Computed values

Calculations on the complex formed by zirconium-site silicon and zirconium-site titanium (Si_Zr–Ti_Zr) in monoclinic ZrO₂ (P2₁/c) (charge -1, spin 1/2, about C1 symmetry, nucleus: Zr with 7 O at 2.06 to 2.29 Å, 3.34 Å from the atom with the most spin) with DFT-HSE06 (remark: not checked against measurements) yield a quadrupolar coupling constant of ⁹¹Zr of -22.1 MHz and an asymmetry parameter η of 0.64. With DFT-HSE06, we obtain for Sc on Hf's site next to Ti on Hf's site in HfZrO4 (Pc) (polar orthorhombic phase, Hf and Zr in alternate (001) planes, charge 0, spin 1/2, about C1 symmetry, nucleus: Zr with 7 O at 2.03 to 2.26 Å, 3.16 Å from the atom with the most spin) (remark: not checked against measurements; a lower, rearranged state exists) a quadrupolar coupling constant of ⁹¹Zr of -35.9 MHz and an asymmetry parameter η of 0.69.